First-principles data

Compound, Space group, Functional, Result
Ni7Si2Sb, "I4/mmm, No. 139", r2SCAN meta-GGA, average QTAIM charge of Ni -0.21 e; average QTAIM charge of Si 0.60 e; average QTAIM charge of Sb 0.26 e
Ca2C2H, C2/c, r2SCAN meta-GGA, average QTAIM charge of Ca 1.45 e; average QTAIM charge of C -1.00 e; average QTAIM charge of H -0.88 e
Rb3Ce2AcSe6, "C2/m, No. 12", r²SCAN+rVV10, average QTAIM charge of Rb 0.79 e; average QTAIM charge of Ce 1.83 e; average QTAIM charge of Ac 2.00 e; average QTAIM charge of Se -1.34 e
SrCu3Al5, Cmcm, r2SCAN meta-GGA, average QTAIM charge of Sr 1.39 e; average QTAIM charge of Cu -2.21 e; average QTAIM charge of Al 1.05 e